ZrCoGe (#62), +0.5% biaxial strain in the (001) plane
functional: MACE-MPA-0 (machine-learned potential)
volume: 15.7 Å³/atom

ZrAuAl (#74)
functional: AM05
volume: 17.7 Å³/atom

CaCoPd2Ga4 (R-3m)
functional: DFT (PBEsol)
volume: 16.5 Å³/atom

RbKCu4Cl4I2 (Pm)
functional: DFT (PBEsol)
remark: doubtful
hole mass (harmonic mean over directions): 2.387 m_e